Sc3Cu2Zn (P4/mmm), +1% uniaxial strain along [110]; HSE06 hybrid DFT (remark: without LO-TO splitting); ω_max(Γ): 239 cm-1
3R-indium(II) selenide; r2SCAN+D3(BJ) (remark: without LO-TO splitting); ω_max(Γ): 229 cm-1 [experimental value: highest zone-centre phonon 225 cm⁻¹ (γ (3R), single crystal, A1 nonpolar mode, Raman scattering)]
antiperovskite manganese copper nitride (Pm-3m, no. 221); DFT (PBEsol) (remark: not the ground state; without LO-TO splitting); ω_max(Γ): 670 cm-1
YLi2RbCl6 (R-3, no. 148), under 2 GPa; DFT (PBEsol) (remark: without LO-TO splitting); ω_max(Γ): 346 cm-1
Pb2AlNaO6 (R3, no. 146); r2SCAN meta-GGA (remark: without LO-TO splitting); ω_max(Γ): 626 cm-1
CoN (F-43m), -3% uniaxial strain along [110]; HSE06 hybrid DFT (remark: without LO-TO splitting); ω_max(Γ): 709 cm-1
NaCdI3 (C2/m); r2SCAN+D3(BJ) (remark: without LO-TO splitting); ω_max(Γ): 162 cm-1
Cs2Cu2Cl2IBr (Amm2), +3% uniaxial strain along [001]; HSE06 hybrid DFT (remark: without LO-TO splitting); ω_max(Γ): 228 cm-1
Na2KRbSe2 (P4mm, no. 99); DFT (PBEsol) (remark: without LO-TO splitting); ω_max(Γ): 202 cm-1
RuLaBa2O6 (R-3, no. 148), -1% [11-20] uniaxial strain; PET-OMat-S (machine-learned potential) (remark: not the ground state; without LO-TO splitting); ω_max(Γ): 705 cm-1
RhMnTiGe (F-43m, no. 216), (001) biaxial strain, ε = +0.8%; DFT (PBEsol) (remark: without LO-TO splitting); ω_max(Γ): 263 cm-1
AlZn3 (R-3m), +1.5% biaxial strain in the (0001) plane; r2SCAN meta-GGA (remark: without LO-TO splitting); ω_max(Γ): 273 cm-1
AuPt2Hf (P4/mmm, no. 123); HSE06 hybrid DFT (remark: without LO-TO splitting); ω_max(Γ): 149 cm-1
Ti3SnC2Ge2 (Pmm2, no. 25); DFT (PBEsol) (remark: without LO-TO splitting); ω_max(Γ): 650 cm-1
Cu5Au (P-62m, no. 189); DFT (PBEsol) (remark: without LO-TO splitting); ω_max(Γ): 235 cm-1
Ga2MnBaGe (P4/mmm, no. 123); N12 (remark: without LO-TO splitting); ω_max(Γ): 359 cm-1